First-principles data

At the PET-OMat-S (machine-learned potential) level, CuPt-ordered In0.5Ga0.5Sb (-1.5% isotropic strain within the (0001) plane) shows a lowest q = 0 optical phonon frequency ν_opt (minus sign if imaginary) of 31.27 cm⁻¹.
At the mBJ level, monoclinic Al2GaScN4 (P2/m, monoclinic) shows a harmonic mean of the directional hole effective masses of 0.681 m₀.
At the PBEsol level, Al5Co2MnPtIr (Pm) shows a ρ of 9.276 g cm⁻³, a mean nearest-neighbor separation of 2.487 Å, a unit cell dimension a of 6.512 Å, a lattice parameter b of 2.927 Å, a length of lattice vector c of 6.528 Å and a ∠(a, c) of the conventional cell of 90.02 °.
At the PW91+U level, a 2D sheet of Cu2WS4 (copper tungsten sulfide) (uniaxial ΔL/L_0 = +1% along the in-plane direction orthogonal to a shortest lattice vector) shows a harmonic mean of the directional hole effective masses of 0.591 m₀, an E_strained − E_unstrained of 0.515 meV atom⁻¹ and a 2D uniaxial stress σ (positive in tension) of 0.472 N/m.
At the PBEsol level, tetragonal AlPd2Ir2As (P4mm, tetragonal) shows a cell volume per atom of 15 A^3/atom.
At the rVV10 level, hexagonal TiS2 (titanium disulfide) (P63/mmc, hexagonal) (uniaxial [0001] strain of -1%) shows an average Poisson strain of 0.090 %.
According to PBE, Y2Si3N4O3 (P-421m) has a Hill-averaged shear modulus G_H of 90.80 GPa, a Hill-averaged Young's modulus of 227.9 GPa, a stiffness matrix element C11 of 295.4 GPa, a stiffness matrix element C12 of 116.2 GPa and a stiffness matrix element C13 of 77.87 GPa.
At the PBE level, rhombohedral ordered Ga0.6Al0.4Sb (R3m, rhombohedral) (at 6 GPa) shows a volume change of -9.658 %.
According to PBEsol+D3(BJ), trigonal ordered Ga0.5Al0.5N (P3m1, trigonal) (-1% isotropic strain within the (0001) plane) (remark: doubtful: it includes the strain energy of another functional's geometry) has an E_strained − E_unstrained of 10.51 meV atom⁻¹.
According to PET-OMat-S (machine-learned potential), Hg6STe5 (Cm) has a cell volume per atom of 35 A^3/atom.
According to PBEsol, Fe2CoNi (Pmm2) (+1.2% shear strain between [001] and [010]) has a mean nearest-neighbor separation of 2.463 Å, a shortest bond length from Ni to its first coordination sphere of 2.464 Å and a maximum distance from Ni to its first-shell neighbors of 2.503 Å.
At the PBEsol level, trigonal Cu3Co5Fe2 (P3m1, trigonal) (in the unit cell of Fe2Co5Pd3) shows a density of states N(E) averaged over approximately E_F ± 0.2 eV of 1.004 states/eV per atom, a spin polarisation in the vicinity of the Fermi level of -64.69 % and a highest spin magnetic moment among all atomic sites of 2.567 Bohr magnetons.
At the AM05 level, hexagonal Pt4GeV (P-6m2, hexagonal) (+2.4% isotropic strain within the (0001) plane) shows a density of states N(E) averaged over approximately E_F ± 0.2 eV of 0.921 states/eV per atom, a spin polarisation in the vicinity of the Fermi level of 21.18 %, a highest spin magnetic moment among all atomic sites of 0.852 Bohr magnetons, an E_strained − E_unstrained of 21.21 meV atom⁻¹ and a mean biaxial stress (tension positive) of 9.450 GPa.
According to r2SCAN, TiSiO4 (Pmn21) (on the lattice of SnSiO4) has a mean nearest-neighbor separation of 1.842 Å and an average Ti-site bond length (6 nearest neighbors) of 2.003 Å.
At the HSEsol level, c-boron phosphide shows a calculated E_g of 1.9 eV. In the lab, it shows a band gap of 2.0 eV (adamantine, 300 K).
At the PBEsol level, orthorhombic W6Nb (Fmmm, orthorhombic) (-3% strain along the [100] axis, no transverse cell relaxation) shows a mean nearest-neighbor separation of 2.701 Å, a shortest bond length from W to its first coordination sphere of 2.695 Å and a maximum distance from W to its first-shell neighbors of 3.212 Å.